Simulation summary

formula, space group, case, functional, remark, result
cobalt disilicide (CoSi2), Fm-3m, "random substitution of silicon by boron, concentration 18% on the silicon sublattice, 12.1 per 100 sites overall", LDA on PBEsol geometries, many defects may have changed form on relaxing, "g(EF), electronic density of states per atom at the Fermi level 0.32 states/(eV atom)"
amorphous HfO2 surface bearing 6.7 OH groups per nm², -, "reaction InMe3 → InMe2* + Me* (InMe3 = trimethylindium), cell footprint 1.19 nm²", r2SCAN+rVV10, not checked against measurements; one patch of a glass that a learned potential made, ΔE_rxn (separated reactants → adsorbed products) -1.05 eV
gaseous V(SiH3)3, -, name: tris(silyl)vanadium, PBE0-D3(BJ)//ωB97X-D3(BJ), not checked against measurements, vertical ionisation energy (VIE) 7.01 eV; adiabatic ionisation energy to the rearranged cation 5.63 eV; VEA 1.13 eV; electron affinity (adiabatic) 2.63 eV; first VDE of the corresponding monoanion 3.19 eV
the reaction BH2Cl* → BHCl* + H* on Co(0001), -, -, r2SCAN+rVV10//rev-vdW-DF2, the same calculation in rev-vdW-DF2 missed its lab check, "intrinsic activation energy of the surface step, from the adsorbed reactant 0.34 eV; Ea,app (from the gas-phase reactant) -1.85 eV"
O at an interstitial site in amorphous In-Zn oxide (In:Zn = 1:2 at. ratio), -, "at a site where it rests at charge 0 as a peroxide ion, with O bonded to Zn at 1.95 Å, Zn at 2.30 Å, In at 2.31 Å, and O bonded to Zn at 1.93 Å, Zn at 2.11 Å, Zn at 2.41 Å", HISS, "a learned potential made the glass; not checked against measurements, and a related check on crystals missed; one site in one model", transition level ε(0/−2) measured down from the CBM 0.99 eV; transition level ε(0/−2) measured from the VBM 1.94 eV
wurtzite Al0.75Sc0.25N with Mg on 8.33% of the cation sites and Si on 8.33% of the cation sites, -, "stress-free, one quasi-random Al28Sc12Si4Mg4N48 cell", r2SCAN, the same calculation in r2SCAN+rVV10 missed its lab check, optical dielectric constant normal to the c-axis 4.79; high-frequency dielectric constant parallel to the c axis 5.03
Ta2Si, I4/mcm, -, PBEsol + defect scattering theory, not checked against measurements; this defect holds the excess only above a site fraction of about 2e-07 at 400 °C; spin-orbit coupling would change it, "off-stoichiometry residual resistivity coefficient per at.% Ta excess, for Ta atoms occupying Si sites at low defect concentration 69.3 μΩ-cm"
amorphous InGaZnO4 surface bearing 6.9 OH groups per nm², -, "reaction aniline → NHPh* + H* (by N-H scission), surface cell area 1.16 nm², p = 10 Pa", transition-state theory on HSE06-D3(BJ)//r2SCAN+rVV10, r2SCAN+rVV10 missed its lab check on sticking probabilities; one patch of a glass that a learned potential made; the slab has a lower form; with estimated vibrations, "Arrhenius activation energy Ea with the adsorbed state as initial state, T = 250 °C 0.52 eV; decadic logarithm of the rate coefficient in s⁻¹ for reaction out of the adsorbed state at 250 °C 8.3; log10 of the backward rate constant (s⁻¹) at 250 °C 6.8; log10 of the site-normalized forward reaction rate in s⁻¹ at 250 °C, treating the reaction as irreversible 4.2"
gas-phase dissociation Hf(SiCl3)Cl3⁺ (rearranged) → HfCl3 + SiCl3⁺, -, -, ωB97M-V//ωB97X-D3(BJ), not checked against measurements, dissociation energy (T = 0 K) 1.92 eV
Pd2 Si3 Y3, Cmcm, "relaxed using the r2SCAN functional, a the shortest axis and c the longest", r2SCAN + SOC + Boltzmann transport with a constant mean free path, not checked against measurements, "orbital magnetoresistance with the field perpendicular to the current (three-axis average, field × mean free path = 100 T nm) 2.6 %; orbital magnetoresistance with the field perpendicular to the current (three-axis average, field × mean free path = 1000 T nm) 88 %; longitudinal orbital MR (three-axis average, field × mean free path = 100 T nm) 0.60 %; longitudinal orbital MR (three-axis average, field × mean free path = 1000 T nm) 12 %"
gas-phase dissociative electron attachment e⁻ + SiH(NMe2)2 → Si(NMe2)2 + H⁻, -, -, PBE0-D3(BJ)//ωB97X-D3(BJ), not checked against measurements, thermochemical threshold at 0 K 1.34 eV
the reaction Ti(N(CH3)2)2* → Ti(N(CH3)2)* + N(CH3)2* on Si/Ti-terminated C54-TiSi2(131) (axes a < b < c), -, -, harmonic transition-state theory on RPBE//rev-vdW-DF2, -, "log10 of the forward rate constant in s⁻¹ at 200 °C -4.8; log10 of the forward rate constant in s⁻¹ at 300 °C -1.7; log10 of the forward rate constant in s⁻¹ at 400 °C 0.5; log10(k_rev/s⁻¹) at 300 °C, per site at unit coverages 5.6"